Crystal & Space group & Theory & Remark & Highest-frequency Γ mode without LO–TO splitting [cm⁻¹] \\
\hline
tetragonal ordered Cs₀.₅Na₀.₅I & No. 129 & hybrid DFT (HSE06) & without LO-TO splitting & 174 \\